crystal  space group  case  functional  calculated lowest direct bandgap [eV]
ZnSiAsP  I2_12_12_1  -  optB86b-vdW  1.233
MgCd4S5  R3m  ε_biax = -3.6% in the (11-20) plane, all other strains zero  optB88-vdW  1.353
TiSi2O6  P-31m  -  HSE06 hybrid DFT  4.112
BaBi2Al2O7  R32  (0001) in-plane biaxial strain of +1.5%  DFT-LDA  3.464
Li2LaO6I  R-3  under 8 GPa  DFT (PBEsol)  3.403
TlCl2Br  Cm  under 4.5 GPa  r²SCAN+rVV10  1.890
Cd2HgSe3  Cc  -  HSEsol  0.868
NaRbBi2S4  C2  -  HSE06 hybrid DFT  2.282